Calculated properties

With HSE06 on r²SCAN geometries, we obtain for an O atom (bonded to 2 Ga and 1 Zn; 2.07 Å from the defect) at an O vacancy (charge +2; the missing O was bonded to 3 Ga; nearest metals Ga at 1.5 Å, Ga at 2.0 Å, Ga at 2.8 Å, Ga at 3.0 Å and Ga at 3.4 Å) in amorphous gallium-zinc oxide (5:1 Ga:Zn) (remark: such values missed their lab check; a learned potential made the glass) a ¹⁷O quadrupole coupling constant (C_Q) of 6.47 MHz.
Calculations on the reaction Ge-Se + H2S → Ge-SH + H-Se of one molecule with one Ge-Se bond in amorphous GeSe₂ network (in the product for a single 2.38 Å bond picked because its product lies low, with 4 Se on the attacked Ge and 2 Ge on the leaving Se at 81° to the bond) with r²SCAN+rVV10 (remark: a learned potential made the glass) yield a Bader charge on the attacked Ge atom of 1.07 e, a Bader charge on the leaving Se atom of -0.21 e, a net Bader charge on the reacting molecule's S of -0.35 e and a net atomic charge of the transferred H from Bader analysis of -0.01 e.
With r²SCAN ΔSCF on r²SCAN+rVV10 geometries, we obtain for an O atom (in C5H2F6O2; bonded to H and C; accepting an H bond from N, donating an H bond to O) of reacted hexafluoroacetylacetone (enol) (inserted into a surface Si-Si bond) on (NH₂ + H)/Si(100)-(2×1) (one pair per dimer, all NH₂ on one side of the row) (0.85 nm⁻² coverage) (remark: its lab check passed, but had no case like this; other products may be lower) an O 1s core-level binding energy (CLBE, from the surface's pre-adsorption vacuum level, aligned to one measured peak) of 537.91 eV.
Calculations on a substitutional tungsten atom in cubic diamond (carbon) (charge +1, spin 1/2, about D2d symmetry, nucleus: W with 12 C at 1.86 to 2.60 Å, part of the defect and with the most spin) with HSE06 (remark: transition-metal guests' couplings missed their lab check; the orbital term is left out, and may be large; the isotropic part lacks core polarization; in a test radical the isotropic part was over 25% off the all-electron value) yield a dipolar hyperfine constant T(¹⁸³W) (A∥ = A_iso + 2T) of -28.1 MHz.
With r2SCAN, we obtain for Zn2SnO4 (P4122) with Ta on 12.5% of the Sn sites (1.5×10²¹ cm⁻³) (periodic array of neutral dopants, at the undoped r2SCAN lattice) (remark: not checked against measurements) a mean Δa/a0 (free cell) of 0.248 %, a relative change in lattice parameter c on relaxing the cell of 0.148 %, a stress-free strain perpendicular to c of 0.298 %, a doping-induced linear strain coefficient β (ε = βN) of 1.61 Å3 and a calculated lattice-strain component of ΔEg upon doping of -0.028 eV.
Calculations on the complex formed by a boron atom occupying an aluminum lattice site and the nitrogen self-interstitial in AlN (aluminium nitride) (charge +3, Cs symmetry, local vibrational mode: the 3rd highest of 5, shared by the defect's N and B) with RPBE at r²SCAN's lattice (remark: the structure may be metastable in r2SCAN) yield a vibrational frequency in the harmonic approximation of 1169 1/cm.
Calculations on the reaction Zr(CH3O)(MeCp)* → Zr(CH3O)* + (MeCp)* on Si-terminated ZrSi2(021) (axes c < a < b) with RPBE//rev-vdW-DF2 (remark: close to its periodic image, so may depend on the cell's size; the barrier may be too low, as DFT didn't follow the whole path; a much lower path may exist) yield a forward barrier Ea,fwd, referenced to the adsorbed reactant of 1.70 eV.
With HSE06, we obtain for Sc on Zr's site next to Sc on Zr's site in monoclinic ZrO2 [P21/c] (charge -1, spin 1/2, about C1 symmetry, nucleus: O with 3 Zr at 2.05 to 2.20 Å, 2.72 Å from the atom with the most spin) (remark: this charge is never the stable one) an oxygen-17 hyperfine interaction tensor eigenvalue closest to zero of -1.75 MHz, an intermediate-magnitude principal value of the ¹⁷O hyperfine tensor of -2.14 MHz, a principal component of A(¹⁷O) with the largest absolute value of -26.4 MHz and a core contribution to the ¹⁷O Fermi contact term of 6.77 MHz.
Calculations on an In atom (with a share of the trapped electrons; neighbours O at 2.11, 2.22, 2.27 and 2.34 Å; nearest metal Zn at 2.57 Å; 1.97 Å from the defect) at an O vacancy with one H 2.0 Å away (charge -1; as H on metal; the missing O was bonded to 3 In and 1 Zn; the metals nearest to the vacant site are Zn at 1.5 Å, In at 2.0 Å, In at 2.3 Å, In at 2.8 Å and In at 3.0 Å) in amorphous indium-zinc oxide (1:1 In:Zn) with r2SCAN (remark: not checked against measurements; a learned potential made the glass; it may ionize in a larger cell; metals trap two of the electrons, and in HSE06 such forms are almost never as stable as charge +1; without the cell's charged background, about 0.2 eV higher per unit of positive charge; with the core hole its sign may differ) yield an initial-state In 1s core-level shift (CLS) from the mean In binding energy in the defect-free film of 0.06 eV and a ΔEB(In 1s, initial state) with respect to the same site in the defect-free cell of -0.05 eV.
Calculations on an yttrium atom occupying a hafnium lattice site in ferroelectric orthorhombic hafnium dioxide (charge +1, spin 1, about C1 symmetry, nucleus: O with 2 Hf at 2.11 to 2.14 Å, 1 O at 2.32 Å and 1 Y at 2.37 Å, 4.39 Å from the atom with the most spin) with r²SCAN on HSE06 geometries (remark: a lower, rearranged state exists; the defect's images may have set the spin's place; the electron may be partly the host's own; in a test radical the isotropic part was over 25% off the all-electron value) yield a ¹⁷O isotropic hyperfine coupling constant of -37.8 MHz and an A_dip(¹⁷O) (A∥ = A_iso + 2A_dip) of -40.1 MHz.
Calculations on an ordered monolayer of the alkyne C12H5F17 (R-C≡CH → RCC* + ½ H2, R = 1H,1H,2H,2H-perfluorodecyl) on pristine (111) facet of Pt (coverage 2.5 molecules nm⁻², 1 per surface cell) with BEEF-vdW on rev-vdW-DF2 geometries (remark: this kind of calculation missed its lab check; such changes were mostly too negative) yield a work function difference (coated minus uncoated) of -0.53 eV.
With HSE06, we obtain for S on N's site next to interstitial H in wurtzite GaN [P63mc] (net spin 1 μB at charge +1 and 0 μB at charge 0, in a metastable form at charge +1) (remark: one charge is never the lowest (negative U); the pair isn't bound at some charges) a configuration-coordinate difference ΔQ between the q = +1 and q = 0 equilibrium geometries of 1.85 amu^½ Å and a largest single-atom relaxation between charge states +1 and 0 of 0.23 Å.
With rev-vdW-DF2, we obtain for an ordered monolayer of the phosphonic acid C4H11O3P (R-PO(OH)2 → RPO3H* + ½ H2, R = butyl) on bare Al(111) (4.15 molecules per nm², 2 per cell) (remark: not checked against measurements; a thicker slab binds a little more weakly) a ΔE_rxn per molecule (vs uncoated surface + gas, negative if favourable) of -2.77 eV and a SAM formation energy per area vs the unfunctionalized surface and gas-phase precursor (favorable when negative) of -11.5 eV/nm².
With HSE06, we obtain for an interstitial N₂ in amorphous InGaZnO_x (In:Ga:Zn = 2:1:2) (averaged over sites neighbouring voids) (remark: a learned potential made the glass; not checked against measurements; a lower hop is often missed; one hop doesn't show how mobile it is) a lowest single-hop migration barrier of N₂ in charge state 0 of 1.34 eV.
With r2SCAN, we obtain for SiC (carborundum) [#216] (uniaxial tension along [100] superimposed on a constant hydrostatic pressure of 8 GPa, other stress components relaxed, stress and strain relative to the hydrostatic state) a true axial stress σt under 15% tensile strain of 60.6 GPa, a true axial stress σt under 17.5% tensile strain of 70.3 GPa, a true axial stress σt under 20% tensile strain of 79.3 GPa, a true axial stress σt under 22.5% tensile strain of 87.8 GPa, a true axial stress σt under 25% tensile strain of 95.2 GPa and a true axial stress σt under 27.5% tensile strain of 101.7 GPa.
Calculations on CH₂CCC* → CH₂C* + C2* on Co/Si-terminated CoSi₂(110) with rev-vdW-DF2 (remark: not checked against measurements) yield a surface reaction energy ΔE, each adsorbate in its own cell of 0.79 eV.
Calculations on H at the coincidence interface of Cu(111) with N-terminated wurtzite AlN(000-1) (one solute atom per 0.72 nm², matched at 13:9 surface cells, rotated by 13.9°, AlN strained by -2.2% and -2.2%) with r2SCAN (remark: not checked against measurements; an idealized interface, with no sites tried inside the AlN; the cell's two interfaces act on each other across the thin layer) yield a solute trapping energy at the most stable trap site relative to an interstitial site in bulk Cu, negative if trapped of -1.05 eV.
Calculations on near-interface N_O in an a-Al₂O₃/a-InGaZn₄O₇ stack (depth in a-Al₂O₃ = 0.3 Å, relative to interface 1) with TASK (remark: one site in one model; the glass itself may hold the carrier; the same calculation in HSE06 missed its lab check) yield a Fermi level above the amorphous InGaZn₄O₇ VBM at which charge states +1 and -1 have equal formation energy of 0.32 eV.
With HSE06 on r²SCAN geometries, we obtain for an O atom (bonded to 1 In and 2 Zn; 2.97 Å from the defect) at an O vacancy with one H 2.2 Å away (charge -1; as H on metal; the missing O was bonded to 1 In, 1 Ga and 1 Zn; the metals nearest to the vacant site are In at 1.6 Å, Ga at 1.7 Å, Zn at 2.5 Å, Zn at 2.7 Å and Ga at 3.7 Å) in amorphous form of InGaZnO₄ (remark: such values missed their lab check; a learned potential made the glass; metals trap two of the electrons, and in HSE06 such forms are almost never as stable as charge +1; the sign means little, as η is near 1) a ¹⁷O quadrupole coupling constant (C_Q) of 4.87 MHz.
With r²SCAN on HSE06 geometries, we obtain for the complex formed by a zinc atom occupying an indium lattice site and a zirconium atom occupying an indium lattice site in bixbyite indium sesquioxide (charge +1, spin 1/2, on the In site with 6 O at a mean 2.19 Å and the In site with 6 O at a mean 2.19 Å, about C1 symmetry, nucleus: O with 4 In at 2.15 to 2.27 Å, 2.66 Å from the atom with the most spin) an electric quadrupole interaction constant eQV_zz/h of O-17 of -1.27 MHz and a spin density integrated over the atom's Voronoi cell of 0.113 electrons.
Calculations on interstitial Ni in 2H-MoS2 [P63/mmc] with HSE06 (remark: a lower state may be missing; this method missed its lab check on levels) yield an E_ZPL (electron capture, initial charge +1) of 0.87 eV, a classical electron capture barrier for charge state +1 of 0.78 eV and a luminescence band maximum for radiative capture of an electron by the defect with charge +1 of 0.71 eV.
Calculations on an O atom (bonded to 3 Ga; 3.83 Å from the defect) at interstitial H (charge +1; as a hydroxyl; nearest metals Ga at 2.3 Å, Ga at 2.4 Å, In at 2.5 Å, Ga at 3.0 Å and In at 3.0 Å) in amorphous indium-gallium oxide (1:2 In:Ga) with LAK on r²SCAN geometries (remark: such values missed their lab check; a learned potential made the glass) yield a ¹⁷O quadrupole coupling constant (C_Q) of 5.84 MHz.
With harmonic transition-state theory on RPBE//rev-vdW-DF2, we obtain for the reaction Co(acac)3* → Co(CH3C(O)CHC(CH2)O)(acac)2* + H* on Co/Si-terminated CoSi(100) precovered with 14.1 Si per nm² (1.56 nm² cell, acac: acetylacetonate) (remark: the surface itself rearranges; may be too fast, as any rise to the separated fragments isn't counted; the reactant is unbound in this method, so this means little) a log10 of the forward rate coefficient in s⁻¹ at 200 °C of 7.9, a log10 of the forward rate coefficient in s⁻¹ at 300 °C of 9.0 and a log10 of the forward rate coefficient in s⁻¹ at 400 °C of 9.8.
Calculations on the band of the antisymmetric deformation of CH3 bonded to In and Mo (the lower in wavenumber of 2 such; one mode per cell) at the reacting site after the step InMe3 → InMe2* + Me* on bare Mo(110) (1.1 nm² cell) with rev-vdW-DF2 (remark: not checked against measurements; the product may have lower forms) yield an infrared intensity per cell for polarization perpendicular to the surface of 0.1 km/mol.
With r²SCAN + one-dimensional multiphonon theory with HSE06 coupling, we obtain for Os on Ti's site in rutile TiO2 [P42/mnm] (net spin 3 μB at charge +1 and 2 μB at charge 0) (remark: depends on the cell's size; from an extrapolated curve; other routes probably dominate; such values missed their lab check badly, and real capture can be far faster) a direct MPE electron capture cross section at 300 K (initial charge +1) of 3.9e-15 cm².
With DLPNO-CCSD(T)/CBS//B3LYP-D4 plus ωB97M-V/SMD solvation with no outer waters, we obtain for Pt(OH)₄(H₂O)₂ + C₂H₅NO₂ = Pt(C₂H₄NO₂)(OH)₃(H₂O) + 2 H₂O (aqueous) (ligand, in any protonation state: glycinate) (remark: not checked against measurements, and ωB97M-V/SMD's mean absolute error on binding constants is 9.3 log units) a base-10 logarithm of the equilibrium constant at 25 °C of 18.4.
With rev-vdW-DF2//r²SCAN+rVV10, we obtain for the etch step *SnF + HF(g) → *SnF-F + H (on 1 O) (HF splitting its H-F bond; once the site has reacted with 1 HF) on bare rutile SnO2(110) (1.29 nm² cell) (remark: not checked against measurements; sensitive to the slab's thickness) an energy of adsorption before reaction (negative = favourable) of -0.99 eV and a product energy relative to the separated reactants of -0.44 eV.
With harmonic transition-state theory on rev-vdW-DF2, we obtain for the reaction CH3C(CH)O* → CH2C(CH)O* + H* on Al/Ru-terminated RuAl(110) (remark: this method missed its lab check on barriers) a log10 of the forward rate coefficient in s⁻¹ at 200 °C of 6.9, a log10 of the forward rate coefficient in s⁻¹ at 300 °C of 7.9, a log10 of the forward rate coefficient in s⁻¹ at 400 °C of 8.6 and a log10(k_rev/s⁻¹) at 300 °C, per site at unit coverages of 6.9.
With r²SCAN+rVV10//rev-vdW-DF2, we obtain for the reaction Rh(EtCp)(CO)2* → Rh(EtCp)(CO)* + CO* on Rh(111) precovered with 10.2 H per nm² (surface cell area 1.57 nm²) (remark: the same calculation in rev-vdW-DF2 missed its lab check on clean surfaces' barriers; the slab's lower magnetic state isn't used) a forward barrier Ea,fwd, referenced to the adsorbed reactant of 0.00 eV, an ETS − E(gas-phase reactant) of -3.62 eV and a transition-state energy relative to that on the clean surface, both referenced to the gas phase of 0.25 eV.
Calculations on C on Al's site next to Zn on Al's site in α-Al2O3 [R-3c] (charge +2, spin 1, about C1 symmetry, nucleus: O with 4 Al at 1.88 to 2.05 Å, 4.48 Å from the atom with the most spin) with HSE06 yield an oxygen-17 hyperfine interaction tensor eigenvalue closest to zero of 1.72 MHz, an intermediate-magnitude principal value of the ¹⁷O hyperfine tensor of 1.91 MHz, a principal component of A(¹⁷O) with the largest absolute value of -44.1 MHz and a core contribution to the ¹⁷O Fermi contact term of 12.8 MHz.
Calculations on Tc on Mg's site in MgO [Fm-3m] (charge +3, spin 1, about D4h symmetry, nucleus: O with 6 Mg at 2.08 to 2.14 Å, 3.6 Å from the atom with the most spin, mean of 8 alike) with r²SCAN on HSE06 geometries yield an electric quadrupole interaction constant eQV_zz/h of O-17 of -0.20 MHz and a spin density integrated over the atom's Voronoi cell of -0.001 electrons.
With r2SCAN, we obtain for an O atom (bonded to 3 Ga; 2.67 Å from the defect) at an O vacancy with one H 2.4 Å away (charge -1; as H on metal; the missing O was bonded to 4 Ga; the metals nearest to the vacant site are Ga at 1.2 Å, Ga at 1.5 Å, Ga at 3.2 Å, Ga at 3.4 Å and Ga at 3.4 Å) in amorphous form of Ga₂O₃ (remark: such values missed their lab check; a learned potential made the glass; metals trap two of the electrons) a ¹⁷O quadrupole coupling constant (C_Q) of 7.40 MHz and an electric-field-gradient (EFG) asymmetry η of 0.14.